Computed values

Task: estimate the r²SCAN+rVV10 result for Cs3Ba2USe6 in C2/m.
Answer: effective mass of electrons 8.20 m_0

Q: What does r²SCAN+U give for RaSrCo2O6 in Amm2?
A: The calculated direct band gap is 1.45 eV and the calculated band gap including spin-orbit coupling is 1.26 eV.

Q: What does DFT-r2SCAN give for BaPd2Si2 in C2/m?
A: The enthalpy of formation is -0.75 eV atom⁻¹.

Task: estimate the r²SCAN+U result for CdMnTeO6 in P-31c.
Answer: conduction-band effective mass parallel to the ab plane 2.3 m_0 and electron effective mass me* along the c direction 2.9 m_0

Task: estimate the DFT-r2SCAN result for ScAlGe2 in P4/mmm.
Answer: imaginary part of the interband dielectric function at 3 eV 17 and imaginary part of the interband dielectric function at 5 eV 9.0

Task: estimate the r²SCAN+rVV10 result for RaTeSe2 in Pm.
Answer: imaginary part of the interband dielectric function at 3 eV 5.2 and imaginary part of the interband dielectric function at 5 eV 4.4

Q: What does r²SCAN+U give for Ce(HCO2)3 in R3m?
A: The average Bader volume per Ce atom is 17.4 Å^3, the average Bader volume per H atom is 4.8 Å^3, the average Bader volume per C atom is 5.9 Å^3 and the average Bader volume per O atom is 14.4 Å^3.

Task: estimate the r²SCAN+rVV10 result for La4CeP5 in I4/m.
Answer: enthalpy of formation -1.80 eV atom⁻¹

Q: What does DFT-HSE06 give for Bi2CuInSe5 in Cmc21?
A: The calculated band gap is 0.88 eV.

Q: What does DFT-r2SCAN give for La4Cu2In5 in P2/m?
A: The reflectance at 450 nm is 49 %, the reflectance at 550 nm is 56 %, the reflectance at 633 nm is 61 % and the reflectance at 650 nm is 61 %.

Task: estimate the DFT-r2SCAN result for La2MgPd3Ga4 in P-4m2.
Answer: calculated band gap 0.00 eV

Task: estimate the r²SCAN+rVV10 result for Fr2EuCl4 in I4/mmm.
Answer: 300 K effective density of valence-band states NV 1.6e+21 per cm³ and energy separation to the next valence band of the same spin 0.00 eV

Task: estimate the r²SCAN+rVV10 result for Ca3SnSe4 in Cmmm.
Answer: enthalpy of formation -1.83 eV atom⁻¹

Task: estimate the DFT-r2SCAN result for Ca2MgAg4Al3 in P-4m2.
Answer: spectral extent of optical hyperbolicity 0.00 eV and interband ε2 averaged over 800–2500 nm 30

Task: estimate the DFT-HSE06 result for Cs2LiRuCl6 in P-3m1.
Answer: magnitude of the largest Ru magnetic moment within atomic spheres 0.77 μ_B

Q: What does DFT-r2SCAN give for K2SrHfH8 in I-4?
A: The mh* (ab plane) is 3.8 m_0 and the hole effective mass along c is 4.4 m_0.